Task: estimate the DD-RSH-CAM with spin-orbit coupling result for La2MgSnO6 (P21/c).
Answer: theoretical band gap 7.0 eV

Task: estimate the DFT-HSE06 result for Cu2CdSiS4 (I-42m, tetragonal).
Answer: theoretical band gap 2.3 eV
Experiment gives Cu2CdSiS4 (wurtz-stannite, Pmn21) a band gap of 2.45 eV (300 K, indirect).

Q: What does DFT-HSE06 give for K4HgMo3O12 (C2/c)?
A: The theoretical band gap is 4.5 eV.

Task: estimate the DFT-HSE06 result for TlIn3Ga4N8 (P-4, tetragonal).
Answer: theoretical band gap 1.2 eV

Task: estimate the DFT-HSE06 result for Bi4Nb10TcTeO36 (P1, triclinic).
Answer: theoretical band gap 2.8 eV

Q: What does DFT-HSE06 give for TlGeCl3 (Pna21, orthorhombic)?
A: The theoretical band gap is 3.5 eV.

Task: estimate the DFT-HSE06 result for C4S6 (P21/c, monoclinic).
Answer: theoretical band gap 2.3 eV

Q: What does DFT-HSE06 give for Ga23TaB8N32 (P1, triclinic)?
A: The theoretical band gap is 0.8 eV.

Q: What does DFT-HSE06 give for Ba5Ti3O10(O2) (P4/nmm, tetragonal)?
A: The theoretical band gap is 3.3 eV.

Q: What does DFT-HSE06 give for AgNbO3 (R3c, rhombohedral)?
A: The theoretical band gap is 3.7 eV.
In experiments on AgNbO3 (perovskite), the band gap is 2.7 eV (approximate value).

Task: estimate the G0W0 with spin-orbit coupling result for HgZnSi2As4 (I-4, tetragonal).
Answer: theoretical band gap 1.5 eV

Task: estimate the an optimally tuned hybrid with spin-orbit coupling result for Cs2VSbSeS4 (Pnma).
Answer: theoretical band gap 3.2 eV

Q: What does DFT-HSE06 give for GaO (Pnnm)?
A: The theoretical band gap is 3.0 eV.

Q: What does DFT-HSE06 give for Ba3Ir2O9 (R-3c, rhombohedral)?
A: The theoretical band gap is 2.3 eV.

Q: What does HSE06+D3 give for Ba2ZnGaPO3 (P4/nmm, tetragonal)?
A: The theoretical band gap is 1.3 eV.

Q: What does DFT-HSE06 give for NaHgAs7O18 (R3m, rhombohedral)?
A: The theoretical band gap is 4.0 eV.